We ran r²SCAN on MoIr2 intermetallic in Immm and found that its ΔH_f is -0.24 eV/atom.

When Ba(ClO4)2 in Fddd is calculated with r2SCAN+rVV10, the rigidity modulus is 18 GPa and the elastic modulus is 49 GPa.

When LaLuO3 in Pnma is calculated with a fit to the RPA's screening (on r2SCAN's bands), the screening parameter μ is 1.44 Å⁻¹.

We ran r2SCAN+rVV10 on Sr2P2Se6 in P21/c and found that its lattice thermal conductivity along the most conductive direction at 300 K (BTE, r2SCAN) is 1.58 W/(m K).

We ran r²SCAN on ordered Sc0.25Ga0.75N in Cm and found that its lattice thermal conductivity along the most conductive direction at 300 K (BTE, r2SCAN) is 81.44 W/(m K).

When Cu2ZnGeSeS3 in Cm is calculated with HSE06, the ΔH_f is -0.56 eV/atom.

We ran r²SCAN on aluminum tin oxide (Al2SnO5) in P-1 and found that its average volume per atom is 10.6 Å³/atom.

When yttrium hafnium nitride (Y2Hf2N3) in C2/m is calculated with the Boltzmann equation for a metal (on r2SCAN's electron-phonon coupling, with PBEsol's spin-orbit correction), the electron λ_mfp (300 K, r2SCAN, any SOC correction applied) is 6.3 nm, the resistivity due to phonon scattering at 300 K, calculated with the r2SCAN functional and any correction for spin-orbit interaction is 52.90 micro-ohm cm, the line resistivity at 8 nm linewidth and 300 K (square cross-section, r2SCAN with any spin-orbit coupling correction) is 59.6 micro-ohm cm, the electron Drude lifetime τ_D at T = 300 K from r2SCAN, with spin–orbit correction if any is 14.1 fs, the ρ_max/ρ_min over directions (r2SCAN, SOC-corrected where applicable) is 2.32 and the electrical resistivity due to phonon scattering at 300 K in the direction of highest conductivity (r²SCAN plus any spin-orbit coupling correction) is 36.90 micro-ohm cm.

When TiMo intermetallic in Cmmm is calculated with r2SCAN, for the best-conducting or the mean polarisation (remark: above a zero of ε1 at 3.28 eV that is too damped to count), the lowest plasmon energy for the most conductive or the average polarisation is 10.73 eV.

We ran r2SCANh on SrTa2O6 in Pnma and found that its ΔH_f is -3.31 eV/atom.

We ran rev-vdW-DF2 on CuPS in Pnma and found that its D_calc is 4.00 g cm⁻³ and its decomposition energy (negative if stable) is -3 meV atom⁻¹.

When PdCu5Ga2 in Pbam is calculated with r2SCAN, with independent particles, the extinction coefficient k of the film at 365 nm is 2.22 and the film n at 365 nm is 1.55.

We ran r²SCAN on the (301) facet of MgZr8 intermetallic in I4/mmm and found that its surface energy σ is 1.56 J m⁻².

When calcium copper oxide (Ca2CuO3) in Immm is calculated with r2SCAN+U, the r2SCAN+U BTE phonon MFP at 50% thermal conductivity accumulation at 300 K is 17.7 nm and the Γ_4ph/Γ_total of heat-carrying phonons at 300 K (r2SCAN+U, BTE) is 8.6 %.

When the (10-14) facet of rubidium cadmium arsenide (RbCd4As3) in R-3m is calculated with r²SCAN, the surface energy σ is 0.32 J m⁻².

When potassium manganese selenide (K2MnSe2) in Ibam is calculated with r²SCAN, the D_calc is 3.22 g cm⁻³, the decomposition energy (negative if stable) is -39 meV atom⁻¹ and the cohesive energy of the solid is 3.30 eV/atom.

When titanium vanadium boride (TiVB2) in Amm2 is calculated with r²SCAN, the net magnetic moment μ is 0.00 Bohr magnetons per atom.

When the (0001) surface of α-Fe2O3 in R-3c is calculated with r2SCAN+U, the surface energy σ is 1.40 J m⁻². In the lab, Fe2O3 (haematite, R-3c) shows a mean surface energy of 1.357 J/m² (surface free energy in vacuo).

When radium osmium oxide (Ra3OsO7) in P4/mbm is calculated with r²SCAN, the rigidity modulus is 34 GPa and the elastic modulus is 88 GPa.

We ran r2SCAN+rVV10 on actinium gallium telluride (Ac5GaTe4) in I4/m and found that its a* − b* is -2.4.

We ran HSE06 on calcium silver vanadium oxide (CaAgVO4) in Pnma and found that its computed E_g is 3.74 eV.

We ran HSE06 on NO3Br in P212121 and found that its computed E_g is 3.69 eV.

When CePd2Al3 intermetallic in P6/mmm is calculated with r²SCAN, the D_calc is 6.63 g cm⁻³, the decomposition energy (negative if stable) is -52 meV atom⁻¹, the cohesive energy of the solid is 4.69 eV/atom and the total density of states (TDOS) at E_F is 0.59 per eV per atom.

When the (001) facet of beta-CaCr2O4 is calculated with r²SCAN, the surface energy σ is 1.76 J m⁻².